* Ni2RhGe [P21]: r²SCAN nearest neighbours (Ni–Ge) 2.37 Å, nearest neighbours (Rh–Ge) 2.48 Å
* Ba2Pd3CuGe4 [P-4m2]: r²SCAN absorption of a small sphere in water (400 to 700 nm) 31 μm²/μm³, absorption of a small sphere in water (700 to 1350 nm) 5.3 μm²/μm³
* FrNa₅As₂ [Immm, #71]: HSE calculated band gap 0.33 eV
* RbCrUO6(NO3) [P21/c]: r²SCAN elastic constant (C44) 7.5 GPa, elastic constant (C55) 13.9 GPa, elastic constant (C66) 8.8 GPa, elastic constant (C15) -2.2 GPa, elastic constant (C25) 1.9 GPa, elastic constant (C35) -12.5 GPa